Computed values

| Compound | Symmetry | System | Theory | Remark | Result |
|---|---|---|---|---|---|
| bare copper(111) | - | reaction [C4H10O3P]* + MoCl5 → Cl* + [C4H10O3P]MoCl4* at a full inhibitor layer of butylphosphonic acid (bound by BuPO3H2 → PC4H10O3* + ½ H2; 5.4 per nm²), less one molecule per cell,, A = 1.48 nm² per cell | optB88-vdW//r²SCAN+rVV10 | not checked against measurements; the reference layer relaxed to a lower form; the top may be a constrained point on the way into the layer | transition-state energy relative to the separated reactants 0.07 eV |
| CoSi | P213 | C migration by the interstitial mechanism, at the highest saddle for diffusion in three dimensions, C next to 2 Co and 2 Si | r2SCAN | - | Bader charge on C -1.54 e; volume of the C atom's Bader basin 9.3 Å3 |
| fluorinated anatase TiO2(101), with 10.3 F per nm² | - | ligand transfer F* + SiCl4 → Cl* + SiFCl3, which hands Cl to a top Ti atom (originally bonded to 4 O and 2 F), 1.16 nm² cell | transition-state theory on RPBE//r²SCAN+rVV10 | r2SCAN+rVV10 missed its lab check on barriers | log10 of the reaction rate per free site (s⁻¹) from the gas at 1 Torr and 150 °C -25.4; log10 of the reaction rate per free site (s⁻¹) from the gas at 1 Torr and 250 °C -20.4; log10 of the reaction rate per free site (s⁻¹) from the gas at 1 Torr and 350 °C -17.0 |
| OH-terminated amorphous HfO2 (6.7 OH nm⁻²) | - | trimethylgallium adsorbed, A = 1.19 nm² per cell | optB88-vdW//r²SCAN+rVV10 | not checked against measurements; one patch of a glass that a learned potential made | adsorption energy for molecular (undissociated) adsorption, negative if favorable -1.04 eV |
| the reaction CNH* → CN* + H* on Si-terminated MnP-type RhSi(011) (axes b < a < c) | - | - | RPBE//rev-vdW-DF2 | not checked against measurements | reaction energy E_rxn, non-interacting separate adsorbates -0.35 eV |
| gas-phase dissociative electron attachment e⁻ + In(tBu)3 → In(tBu)2⁻ + tBu | - | - | r²SCAN-D4//ωB97X-D3(BJ) | not checked against measurements | thermodynamic threshold (T = 0 K) 0.34 eV |
| bare ruthenium(0001) | - | reaction Hf(NEtMe)4 → C12H31HfN4* + H* (by C-H scission; Hf(NEtMe)4 = tetrakis(ethylmethylamido)hafnium) at a full inhibitor layer of aniline (bound by aniline → C6H6N* + ½ H2; 1.9 per nm²), 10 Pa gas pressure, 1.57 nm² cell | transition-state theory on optB88-vdW//r²SCAN+rVV10 | not checked against measurements; with estimated vibrations | base-10 logarithm of the unimolecular rate constant from the adsorbed state in s⁻¹ at 250 °C 2.2 |
| CuAl2 | I4/mcm | N migration by the interstitial mechanism | RPBE on rescaled r²SCAN geometries | not checked against measurements | activation barrier for 3D migration neglecting zero-point vibrational energy 2.29 eV; Em for 3D diffusion (incl. r2SCAN ZPE) 2.26 eV |
| hydroxylated α-Al2O3(0001) surface with 15.3 bridging OH groups per nm² | - | surface O atom (bonded to 2 Al, and to Al of the adsorbate; accepting an H bond from O; 0.1 Å above the adsorbate-free surface's top heavy atom) beside the adsorbed product of the step O-SiMe3* + AlMe3 → O-AlMe2* + SiMe4 (earlier: SiMe3(NMe2) binds at O-H and loses NMe2 as HNMe2), at a coverage of 0.73/nm² | r²SCAN ΔSCF on r²SCAN+rVV10 geometries | its lab check passed, but had no case like this; the product may have lower forms | binding energy Eb of the oxygen 1s level with respect to the vacuum level of the surface without adsorbates (calibrated to one measured line) 534.07 eV; ΔEB(O 1s) relative to the substrate line -0.17 eV; O 1s BE shift from the substrate line (initial-state part only) -0.47 eV; O 1s final-state shift vs. the substrate line 0.30 eV |
| the gas-phase dissociative electron attachment e⁻ + Li(allyl) → Li + allyl⁻ | - | - | ωB97M-V//ωB97X-D3(BJ) | not checked against measurements | thermodynamic threshold (T = 0 K) 1.74 eV |
| ZrO2 with the monoclinic P21/c structure, Be acceptors on 9.38% of the cation sublattice, O-site vacancies (4.69%) providing charge compensation | - | fully relaxed Zr29Be3O61 supercell, one special quasi-random structure | r2SCAN | not checked against measurements | smallest pseudocubic lattice constant 5.157 Å; bpc (apc ≤ bpc ≤ cpc) 5.192 Å; longest edge of the pseudocubic cell 5.335 Å |
| methylated amorphous SiO2 (a model of SiOCH), with 2.8 Si-CH3 and 1.4 OH per nm² | - | reaction O-H* + butanal → O-(butanal·H)*, 1.45 nm² cell | r²SCAN+rVV10 | not checked against measurements; one patch of a glass that a learned potential made; the slab may have a lower form | ΔEr for forming the adsorbed products from the non-interacting reactants -0.83 eV |
| C6H6 on β-Mo2N(001) with both Mo and N atoms in the terminating layer | - | - | optB88-vdW//rev-vdW-DF2 | the same calculation in rev-vdW-DF2 missed its lab check on binding energies | adsorption free energy in the harmonic approximation at 200 °C and 10 Pa -1.26 eV; adsorption free energy in the harmonic approximation at 300 °C and 10 Pa -1.00 eV; adsorption free energy in the harmonic approximation at 400 °C and 10 Pa -0.74 eV |
| hydroxylated monoclinic ZrO2(-111), with 4.5 bridging OH per nm² | - | O atom (in C7H12NOZr; bonded to H and Zr, and to Zr of the surface) of the adsorbed product of the step O-Zr(C5H5)(NMe2)2* + H2O → O-Zr(C5H5)(NMe2)(OH)* + HNMe2 (earlier: ZrCp(NMe2)3 binds at O-H and loses NMe2 as HNMe2), coverage 0.75 per nm² | PBEsol ΔSCF on r²SCAN+rVV10 geometries | its lab check passed, but had no case like this; the product may have lower forms | binding energy Eb of the oxygen 1s level with respect to the vacuum level of the surface without adsorbates (calibrated to one measured line) 536.68 eV; ΔEB(O 1s) relative to the substrate line 1.85 eV |
| amorphous InGaZnO4 of low density (5.24 g/cm³) | - | O atom (bonded to 1 In, 1 Ga and 1 Zn at 1.81 to 2.08 Å), defect-free, quenched sample 1 | LAK on r²SCAN geometries | such values missed their lab check; a learned potential made the glass | C_Q(¹⁷O) -4.37 MHz |
| solid Ru(cod)(C7H7F) (C7H7F has SMILES Cc1ccc(F)cc1) | - | type: molecular crystal, space group: P21/c, Z (primitive): 4, model: ordered (actual crystal disordered) | rev-vdW-DF2 | - | mass density 1.751 g/cc; lattice repeat distance along the unique axis 8.295 Å |
| gas-phase negative ion formation via e⁻ + SiF2ClBr → SiF2Br + Cl⁻ | - | - | B2GP-PLYP-D3(BJ)//ωB97X-D3(BJ) | not checked against measurements | thermodynamic threshold (T = 0 K) 1.27 eV |
| amorphous In-Ga oxide (In:Ga = 3:1) | - | In atom (bonded to 6 O at 2.08 to 2.33 Å), defect-free, quenched sample 2 | r²SCAN with semicore states | such values missed their lab check, which had only other elements; a learned potential made the glass | ¹¹⁵In NMR quadrupolar coupling parameter C_Q 328 MHz |
| Si–N bond scission by water in the aqueous phase for silicon oxynitride modeled as the Si(OSiH3)2(OH)-NHSiH3 cluster | - | 3 additional explicit water molecules, pure water, associative mechanism | ωB97M-V/SMD//B3LYP-D4 | this method missed its lab check | electronic energy ΔE of the prereaction complex referenced to the free reactants -34.2 kJ mol⁻¹; electronic energy ΔE of the first TS (formation of the silicon-oxygen bond) with the isolated reactants as zero -7.7 kJ mol⁻¹; electronic energy of formation of the first intermediate (adduct) from the isolated reactants -11.7 kJ mol⁻¹; electronic energy of the hydrogen-transfer transition state (TS2) referenced to the infinitely separated reactants 21.2 kJ mol⁻¹; electronic energy ΔE of intermediate 2 (adduct) referenced to the free reactants 9.5 kJ mol⁻¹; electronic energy of TS3 (H transfer) relative to the separated reactants 11.8 kJ mol⁻¹ |
| H-free a-SiO_xC_y with 9 at.% C (cell composition Si42C10O64) | - | reaction Si-O + H2 → Si-H + H-O of one molecule with one Si-O bond, one bond selected for low ETS, r = 1.67 Å, CN(attacked Si) = 4 O, CN(leaving O) = 2 Si, θ(Si–O–Si) = 158° | r²SCAN+rVV10 | not checked against measurements; the glass is a bond-switching model | energy of the molecular precursor state relative to the gas-phase molecule plus the empty glass -0.10 eV |
| solid Cr(C6H6)2 | - | molecular crystal, space group Pa-3, 4 formula units per primitive cell | r²SCAN-D4//rev-vdW-DF2 | the same calculation in rev-vdW-DF2 missed its lab check on differences between like compounds; melting and decomposition are ignored; this method overstates metal-organics' vapor pressures, on average over tenfold | vapour pressure at 25 °C expressed as log₁₀(p/Pa) -0.6; vapour pressure at 75 °C expressed as log₁₀(p/Pa) 1.5; vapour pressure at 125 °C expressed as log₁₀(p/Pa) 3.0; vapour pressure at 175 °C expressed as log₁₀(p/Pa) 4.2; sublimation point at 1 Torr 368 K |
| initially clean TiN(100) with 5.6 nm⁻² of N replaced, each by 3 Cl | - | surface area of 0.71 nm² per cell | r²SCAN+rVV10 | a rebuilt layer, which a real surface needn't reach | number of broken back bonds per cell 4 |
| gas-phase dissociative ionization e⁻ + BuPO3H2 → CH3CH2CH2CH2P(O)OH⁺ + OH + 2 e⁻ | - | parent molecule: butylphosphonic acid | ωB97M-V//ωB97X-D3(BJ) | not checked against measurements | thermodynamic threshold (T = 0 K) 12.14 eV |
| HCOOH(ad) → HCOO(ad) + H(ad) on Cp/Mo(110) (Cp precoverage 2.3 × 10¹⁴ cm⁻²) | - | in-plane cell area 1.75 nm² | optB88-vdW//rev-vdW-DF2 | not checked against measurements | reaction energy E_rxn, non-interacting separate adsorbates -1.30 eV |
| wurtzite AlN with Hf on 8.33% of the cation sites and C on 8.33% of the anion sites | - | stress-free, one quasi-random Al44Hf4C4N44 cell | HSE06 | - | static relative permittivity εr normal to c at constant strain 8.55; εzz (static, z ∥ c) at constant strain 13.07 |
| the gas-phase dissociative ionization e⁻ + FeCp(CO)2 → Fe(CO)2 + Cp⁺ + 2 e⁻ | - | - | B2GP-PLYP-D3(BJ)//ωB97X-D3(BJ) | not checked against measurements; spin-contaminated | thermodynamic threshold (T = 0 K) 12.18 eV |
| the gas-phase dissociation AlF3(NHMe2) → AlF3 + HNMe2 | - | - | B2GP-PLYP-D3(BJ)//ωB97X-D3(BJ) | not checked against measurements | 0 K bond dissociation energy 1.94 eV |
| 3C-silicon carbide | - | Te_C, 1 × 10²⁰ cm⁻³ defects in the +1 charge state, 1 unpaired electron each, excluding scattering by free carriers | PBEsol (partly with r²SCAN force constants) + T-matrix and Boltzmann transport | the same calculation in r2SCAN missed its lab check on dopants that give free carriers; the defect's scattering is probably a little low; leaves out scattering by the defect's spin or reorientation | average phonon-defect relaxation rate 1/τ at 2 THz, force-constant change only 0.10 ns⁻¹; average phonon-defect relaxation rate 1/τ at 3 THz, force-constant change only 0.62 ns⁻¹; average phonon-defect relaxation rate 1/τ at 4 THz, force-constant change only 2.6 ns⁻¹; average phonon-defect relaxation rate 1/τ at 6 THz, force-constant change only 45 ns⁻¹; average phonon-defect relaxation rate 1/τ at 8 THz, force-constant change only 160 ns⁻¹; average phonon-defect relaxation rate 1/τ at 12 THz, force-constant change only 80 ns⁻¹ |
| the third intermediate in the aqueous cleavage of the Si-O bond of Si(OH)F2-OSiH3 (a cluster model of SiO2) by F⁻ | - | 3 further explicit waters, etchant at 1 mol/L, associative path; at this point: adduct | ωB97M-V/SMD//B3LYP-D4 | - | Wiberg bond index (WBI) for the Si-O bond to the departing group 0.30; IAO partial charge of the central Si 1.94 e; IAO charge on the leaving O -0.84 e |
| SiH2I2 + SiH4 → SiH3SiHI2 + H2 (silylation, gas phase) | - | - | ωB97X-D3(BJ) | - | reacting Si-H bond length in reactant 1 1.48 Å; MBO(Si–H) for the reacting bond in the first reactant 0.94; Si Hirshfeld charge (first reactant) 0.24 e; H–Si interatomic distance for the bond undergoing reaction in the second reactant 1.48 Å; Mayer bond index for the H-Si bond that reacts in the second reactant 0.96 |
| gas-phase dissociative ionization e⁻ + Zn(OiPr)2 → Zn(OiPr)⁺ + OiPr + 2 e⁻ | - | - | ωB97M-V//ωB97X-D3(BJ) | not checked against measurements | thermodynamic threshold (T = 0 K) 11.71 eV |
| TiAl3 | I4/mmm | Zn migration by the vacancy mechanism, on Al's site, paired with a vacancy of Al, rich limits set by the pure elements or spontaneous vacancies, ignoring other compounds | r2SCAN | this method missed its lab check; an upper bound; diffusion in real samples may be far faster | activation energy of diffusion with equilibrium vacancies, Ti-rich 2.94 eV; activation energy of diffusion with equilibrium vacancies, Al-rich 3.51 eV |